First-principles data

## ordered Sn₃P₀.₅As₁.₅ (R3̄m), pressurized to 2 GPa
DFT (PBEsol) results
average volume per atom: 28 Å³/atom

## Y₂NBr₃ (Ibam), pressurized to 4.5 GPa
DFT (PBEsol) results
average volume per atom: 22 Å³/atom